DFT results

* SrAuSb (P-6m2): AM05 Debye temperature from elastic constants 203.4 K
* Rb5H4Cl (Immm): SOGGA Debye temperature from elastic constants 191.3 K
* ZnGaSbTe (R3m): DFT-PBEsol Debye temperature from elastic constants 241.0 K
* GaP (Cmc2_1): DFT-r2SCAN Debye temperature from elastic constants 454.2 K; vs measured: GaP (zincblende, F-43m): Debye temperature = 450 K (0 K)
* ZnGa2Se3Te (P1): PET-OMAD-S (machine-learned potential) Debye temperature from elastic constants 241.3 K
* Na2BaSnO4 (I-42m): DFT-PBEsol Debye temperature from elastic constants 270.0 K
* CdSnAsBi (I2_12_12_1): DFT-PBEsol Debye temperature from elastic constants 161.0 K
* Cr2MoRh6Pt3 (C2/m): SevenNet-0 (machine-learned potential) Debye temperature from elastic constants 302.2 K
* TaNi (P4/nmm): DFT-PBEsol Debye temperature from elastic constants 343.1 K
* Ca2AuMg (P4/mmm): DFT-HSE06 Debye temperature from elastic constants 210.1 K
* Cs2Li4AsSb (Pmm2): DFT-PBEsol Debye temperature from elastic constants 188.7 K
* InB2P2Sb (P3m1): BEEF-vdW Debye temperature from elastic constants 409.9 K
* Cu2HgPbSe2Te2 (Fmm2): DFT-PBEsol Debye temperature from elastic constants 164.5 K
* BaSrAl2Ga2O8 (P-3): MACE-MPA-0 (machine-learned potential) Debye temperature from elastic constants 419.6 K
* TiVMoRu (F-43m): DFT-PBEsol Debye temperature from elastic constants 464.9 K
* MgBeSi2As4 (I-4): DFT-PBEsol Debye temperature from elastic constants 379.4 K